r2SCAN predicts that platinum at the rhodium position (Pt_Rh) (next to 8 Al and 6 Rh) in Al3CuRh4 in Pmmm (1 out of 16) has an electronic density of states near the Fermi level (within about 0.4 eV) of 0.361 states/eV per atom.
r2SCAN gives a neutral vacant indium site (Va_In) (site 2 of 2) in GaIn3Sb4 in I-42m (pure-element reservoirs, 40-atom supercell) (remark: doubtful) a defect formation enthalpy ΔH_f of 2.59 eV.
SCAN gives a neutral vacant silicon site (Va_Si) (next to 9 Si, 4 Ti and 1 W) in WTi3Si8 in C222 (24-atom host supercell) an electronic density of states near the Fermi level (within about 0.4 eV) of 0.363 states/eV per atom.
PBEsol+SOC gives a neutral vacant aluminum site (Va_Al) in AlMnSi in Pnma (24-atom host supercell) (remark: doubtful: the moment doesn't fit the electron count, so bands are partly filled on this k-mesh) a net spin magnetic moment per cell of 2.873 μB, a largest single-site spin moment (m_max) of 0.831 μB and a maximum absolute m_orb over all atomic sites of 0.024 μB.
PBEsol predicts that NiPdPtMo in P4mm (remark: without LO-TO splitting) has an ω_max(Γ) of 259 cm^-1.
r2SCAN gives VCr4Al in F-43m a length of lattice vector a of 6.675 Å.
LDA gives a (001)-oriented AlNiRu surface in Cmcm (9.4 Å thick film) a WF of 4.93 eV.
PBEsol gives tantalum at the molybdenum position (Ta_Mo) (site 3 of 3) in Rh5Mo3 in Amm2 (1 out of 12) a substitution energy of -0.77 eV.
r2SCAN gives a (001)-oriented CrSbSe surface in P213 (9.4 Å thick film) an EA of 4.84 eV.
AM05 gives ruthenium at the zinc position (Ru_Zn) in orthorhombic ZnSiN2 in Pna21 (25% Ru substitution) (remark: doubtful: the moment doesn't fit the electron count, so bands are partly filled on this k-mesh) a net spin magnetic moment per cell of 1.748 μB and a largest single-site spin moment (m_max) of 1.209 μB.
r2SCAN gives the (110) surface of Sc3Pd2Cu in P4/mmm (4.6 Å film) an electronic density of states near the Fermi level (within about 0.2 eV) of 0.836 states/eV per atom.
PBEsol gives a (110)-oriented SnAuCa4N2 surface in Amm2 (4.3 Å thick film) a surface energy of 0.86 J m-2.
WC predicts that cadmium at the silver position (Cd_Ag) in Al4Ag in I4/mmm (1 out of 5) (remark: doubtful) has an electronic density of states near the Fermi level (within about 0.4 eV) of 0.356 states/eV per atom.
WC gives SnAuAg4 in C2/m a V/N of 18.1 Å³ per atom.
r2SCAN predicts that TiVGe in P4/nmm has a length of lattice vector a of 3.572 Å and a length of lattice vector c of 7.034 Å.
PBEsol predicts that PtFe3 in I4/mmm has a lowest zone-center optical phonon frequency (negative if imaginary) of 86.86 cm^-1.